DFT results

compound	space group	case	method	remark	surface energy [J m⁻²]	experimental value
wurtzite GaP	P63mc	(10-10) surface, 6.6 Å film	SevenNet-0 (machine-learned potential)	-	0.62	GaP (zinc-blende, F-43m): surface energy = 1.9 J/m² ((110) face)
rutile GeO2	P42/mnm	(001) surface, 7.2 Å film	revTPSS	doubtful: it includes the strain energy of another functional's geometry	2.25	-
chalcopyrite-type zinc tin antimonide	-	(1 1 0) surface plane, 6.6 Å thick layer	PET-OMat-S (machine-learned potential)	-	0.43	-
bcc niobium	-	(1 1 1) surface plane, 7.6 Å thick layer	r2SCAN	doubtful: it includes the strain energy of another functional's geometry	2.53	Nb (Im-3m): mean surface energy = 2.1 J/m² (high temperature, near melting point)
MgCdZn4O6	Cm	(010) surface, 10.0 Å film	PBE	-	0.84	-
CoNi<sub>4</sub>	No. 12	(0 0 1) surface plane, 5.2 Å thick layer	WC	doubtful: it includes the strain energy of another functional's geometry	3.02	-
PtSeTe	No. 156	(11-20) surface plane, 5.9 Å thick layer	rev-vdW-DF2	doubtful: it includes the strain energy of another functional's geometry	0.92	-
B1 zirconium carbide	-	(0 0 1) surface plane, 9.3 Å thick layer	MACE-MPA-0 (machine-learned potential)	-	2.09	ZrC (Fm-3m): mean surface energy = 0.9 J/m²